Computed values

r2SCAN gives an interstitial Ag atom in Al3N4Y (Cm) (an ordered alloy) (remark: the guest may have taken a host atom's site; this charge state isn't settled) a dNN(Ag–N) at q = -2 of 2.35 Å and a dNN(Ag–N) at q = -3 of 2.41 Å.

r2SCAN predicts that substitutional Ag on the Al site in Al7BN8 (Cm) (an ordered alloy, on the 4b site with 4 N neighbours at a mean 1.90 Å) has a dNN(Ag–N) at q = -2 of 2.17 Å and an off-centre displacement of the Ag atom at charge -2 of 0.30 Å.